Simulation summary

Q: What does evGW0@r²SCAN give for C2F4 in #14 (at p = 4 GPa)?
A: The calculated direct gap Eg,dir is 9.656 eV.

Task: estimate the M06-HF result for Al4CO4 in Cmc21 (+2% biaxial strain in the (001) plane).
Answer: calculated direct gap Eg,dir 10.24 eV

Task: estimate the HSE result for AlNbF8 in #38.
Answer: calculated direct gap Eg,dir 6.362 eV

Task: estimate the DD-r²SCANH result for Si2H7NS in #9 (+1.5% (001) biaxial strain, out-of-plane dimension fixed).
Answer: calculated direct gap Eg,dir 5.300 eV

Task: estimate the HSE result for HfTi3O8 in #71.
Answer: calculated direct gap Eg,dir 3.791 eV

Task: estimate the HSE result for ScSeF in #186.
Answer: calculated direct gap Eg,dir 2.981 eV

Task: estimate the GGA-PBEsol result for monoclinic AlNbO4.
Answer: calculated direct gap Eg,dir 3.826 eV

Q: What does optB86b-vdW give for Pb3MgS4 in P4/mmm (+3% biaxial strain in the (001) plane)?
A: The calculated direct gap Eg,dir is 0.468 eV.

Q: What does HSE06+D3 give for thiourea phase V (CH4N2S) (under uniaxial strain of -1.2% in the [001] direction)?
A: The calculated direct gap Eg,dir is 4.629 eV.

Task: estimate the HSE06+D3 result for TiSn2PtSe8 in P2/m (on the lattice of ZrSn2PtSe8).
Answer: calculated direct gap Eg,dir 0.687 eV

Task: estimate the ωB97X result for Cs5AuO2Te in #123 (under uniaxial strain of +0.75% in the [001] direction).
Answer: calculated direct gap Eg,dir 6.250 eV and median ħω of optical transitions 11.92 eV

Q: What does GW (G0W0@HSE06) give for Mg3BN3 in #123 (under uniaxial strain of +1.5% in the [001] direction)?
A: The calculated direct gap Eg,dir is 2.435 eV.